Calculated properties

clean (0001) surface of ruthenium, reaction HfCp2Cl2 → Hf(C5H5)2Cl* + Cl* (HfCp2Cl2 = dichlorobis(cyclopentadienyl)hafnium) at a full inhibitor layer of (dimethylamino)trimethylsilane (bound by SiMe3(NMe2) → SiC5H14N* + ½ H2; 1.9 per nm²), less one molecule per cell,, surface cell area 1.57 nm² / rev-vdW-DF2//r²SCAN+rVV10 (remark: not checked against measurements) / adsorbed-product state energy with respect to the isolated reactants -1.39 eV
Mo(CH₃)Cl* dissociation into MoCl* and CH₃* on Mo(321) / RPBE//rev-vdW-DF2 (remark: this method puts whole depositions too far uphill) / ΔE of reaction with adsorbates at infinite separation -0.53 eV